Simulation summary

When CePaSe2 [R-3m] is calculated with HSE, the calculated band gap is 0.00 eV. We ran HSE on ThPo2 [P-3m1] and found that its calculated band gap is 1.43 eV. We ran r²SCAN on Sr3ZnRhO6 [R-3c] and found that its calculated band gap is 0.00 eV. We ran HSE on uranium oxysulfide (UOS) [P2_13] and found that its calculated band gap is 2.35 eV. When Ag3VSe3S [R3m] is calculated with GW (G0W0@r2SCAN), the calculated band gap is 1.56 eV. When NaHg6F12 [R-3] is calculated with r²SCAN, the calculated band gap is 0.00 eV. We ran GW (G0W0@r2SCAN) on CsDyZnSe3 [Cmcm] (remark: 4f levels left out) and found that its calculated band gap is 3.80 eV. We ran HSE on epsilon-iron oxyhydroxide [Pmn2_1] and found that its calculated band gap is 3.23 eV. We ran r²SCAN on Mg3Pd20Si6 [Fm-3m] and found that its calculated band gap is 0.00 eV. When Mg3AgGa [C2/m] is calculated with r²SCAN, the calculated band gap is 0.00 eV. We ran HSE on SrSi2O5 [Cmce] and found that its calculated band gap is 6.23 eV. When LaIr [Pnma] is calculated with r²SCAN, the calculated band gap is 0.00 eV. We ran r²SCAN on BaCu2Si [Cmcm] and found that its calculated band gap is 0.00 eV. When MgPTe3 [C2/m] is calculated with HSE, the calculated band gap is 1.48 eV. When C13H16N4O5 [Cc] is calculated with HSE, the calculated band gap is 3.95 eV. We ran HSE on Ta2Se9 [P-1] and found that its calculated band gap is 1.21 eV. We ran HSE on C8H7N3OS [P2_1/c] and found that its calculated band gap is 2.82 eV. We ran HSE on KCoHfS3 [P2_1/m] and found that its calculated band gap is 1.24 eV. When CsGdO2 [R-3m] is calculated with HSE, the calculated band gap is 3.95 eV. We ran HSE on Li2BaNpF8 [C2] and found that its calculated band gap is 4.04 eV. We ran HSE on Li2MnSiS4 [I-4] and found that its calculated band gap is 3.86 eV. When Na15SnGe8P [Cmcm] is calculated with HSE, the calculated band gap is 0.22 eV. When SrCr2O4 [P2_1/m] is calculated with r2SCAN+U, the calculated band gap is 2.49 eV. When ordered In0.5Ga0.5 [Pmmm] is calculated with r²SCAN, the calculated band gap is 0.00 eV.